Calculated properties

r²SCAN predicts that the (0001) Nb3VS6 surface (space group P6322, #182) (top layer a half-occupied layer of V, then 3 S) has an outward relaxation of surface V atoms relative to the slab center of -0.17 Å.
r²SCAN gives the (100) Ruddlesden–Popper La4Co3O10 surface (space group P21/c, #14) (top layer O, then La) an outward relaxation of surface O atoms relative to the slab center of -0.08 Å.
r²SCAN gives the (110) BaMgF4 surface (space group Cmcm, #63) (top layer F, then Ba) an outward relaxation of surface F atoms relative to the slab center of -0.16 Å.
r²SCAN+rVV10 predicts that the (0001) LiC12 surface (space group P6/mmm, #191) (top layer 6 C, then Li) has an outward relaxation of surface C atoms relative to the slab center of 0.01 Å.
r²SCAN+rVV10 gives the (101) ordered Cd0.5Zn0.5Se surface (space group I-42d, #122) (top layer a half-occupied layer of Se, then Zn) an outward relaxation of surface Se atoms relative to the slab center of 0.17 Å.
r²SCAN predicts that the (100) surface of CrThS3 (space group Pnma) (ending in 2 S over Th and S) has an outward relaxation of surface S atoms relative to the slab center of -0.05 Å.
r²SCAN gives the (01-12) CaMg2Ag2Sn2 surface (space group R-3m, #166) (top layer a half-occupied layer of Ca, then Ag) an outward relaxation of surface Ca atoms relative to the slab center of -0.62 Å.
r²SCAN+rVV10 gives the (0001) Th5Bi3 surface (space group P63/mcm, #193) (top layer a half-occupied layer of Th, then Th3Bi3) an outward relaxation of surface Th atoms relative to the slab center of -0.12 Å.
r²SCAN gives the (100) Pd5HgSe surface (space group P4/mmm, #123) (top layer a half-occupied layer of Pd2Hg, then Pd3Se) an outward relaxation of surface Pd atoms relative to the slab center of -0.20 Å and an outward relaxation of surface Hg atoms relative to the slab center of 0.08 Å.
r²SCAN gives the (001) SrN2 surface (space group I4/mmm, #139) (top layer N, then Sr) an outward relaxation of surface N atoms relative to the slab center of -0.03 Å.
r²SCAN+rVV10 gives the (110) surface of BaPtAs (space group P213) (ending in Ba over BaPtAs) an outward relaxation of surface Ba atoms relative to the slab center of -0.21 Å.
r²SCAN predicts that the (100) surface of MnIr6Al5 (space group Cmmm) (ending in MnIr6Al5 over MnIr6Al5) has an outward relaxation of surface Ir atoms relative to the slab center of -0.11 Å, an outward relaxation of surface Al atoms relative to the slab center of 0.09 Å and an outward relaxation of surface Mn atoms relative to the slab center of 0.18 Å.